Compound; Symmetry; Case; Theory; Shortest F-Ir distance [Å]; Distance of F from the nearest ideal Si site (a vacated one) [Å]
IrSi (iridium monosilicide); Pnma; fluorine trapped by the silicon vacancy, F adjacent to 4 Ir; r²SCAN; 2.14; 0.46